With SCAN+rVV10, we obtain for Ba₂Ge₃Mg₆ (P6̄2m) a reflectance at 589 nm of 52.29 %, an optical constant n at 589 nm of 4.037, a k at 589 nm of 2.912, an optical constant n at 193 nm of 0.620 and a k at 193 nm of 1.677.
Calculations on Cu₅Pt₇ (P4mm) with PET-OMat-S (machine-learned potential) yield a bulk modulus B of 193 GPa.
With SG4, we obtain for a neutral Zr vacancy (next to 1 Sc, 12 Zn and 3 Zr) in ScZr3Zn8 (P3m1) (36-atom cell) a density of states N(E) averaged over approximately EF ± 0.4 eV of 0.874 states/eV per atom.
With DFT-HSE06, we obtain for a neutral native Fe interstitial (Feᵢ) in Fe₂O₄Y (C2/m) (28-site supercell) a calculated widest band gap in the vicinity of the Fermi level of 1.109 eV, a calculated occupied-unoccupied gap of 1.109 eV, a net spin magnetic moment per cell of 4 μ_B and a maximum spin magnetic moment on a single atom of 3.875 μ_B.
Calculations on the AlCo₄W(101̄0) surface (P3̄m1) (t_film = 4.0 Å) with DFT-r2SCAN yield a net magnetization of 1.23 Bohr magnetons per atom.
Calculations on the F₃InLi(001) surface (P1̄) (t_film = 13.2 Å) with DFT-PBEsol yield a workfunction of 5.43 eV.
Calculations on a (100)-oriented slab of FeHf₄ (thickness of about 12 Å, with substitution of the outermost Hf by Zr) with v2-sregTM yield a workfunction of 3.64 eV.
With DFT-r2SCAN, we obtain for an Al atom occupying a Fe lattice site (AlFe) (site 2 of 3) in Fe₃Sc (R3̄m) (dopant: Al, 11.1%) a density of states N(E) averaged over approximately EF ± 0.4 eV of 0.615 states/eV per atom, a spin polarization near the Fermi level of -32.33 %, a net spin magnetic moment per cell of 16.04 μ_B and a maximum spin magnetic moment on a single atom of 2.736 μ_B.